Simulation summary

## the gas-phase reaction W(CO)5(PF3) → W(CO)4(PF3) + CO
a collision-limit estimate on r2SCAN-D4//PBE0-D3(BJ) results
remark: not checked against measurements
log10 of an upper bound on the high-pressure rate constant in s⁻¹ at 200 °C: -4.2
log10 of an upper bound on the high-pressure rate constant in s⁻¹ at 300 °C: -0.2
log10 of an upper bound on the high-pressure rate constant in s⁻¹ at 400 °C: 2.5

## the gas-phase reaction Hf(tBu)(OMe)3 → Hf(OMe)3 + tBu
a collision-limit estimate on ωB97M-V//PBE0-D3(BJ) results
remark: not checked against measurements
log10 of an upper bound on the high-pressure rate constant in s⁻¹ at 200 °C: -9.8
log10 of an upper bound on the high-pressure rate constant in s⁻¹ at 300 °C: -4.5
log10 of an upper bound on the high-pressure rate constant in s⁻¹ at 400 °C: -0.7